First-principles data

Y5Zr3Ni16As12 (#189), (21-30)-oriented surface, Y-terminated, with Zr beneath
functional: r²SCAN
work function Φ: 3.53 eV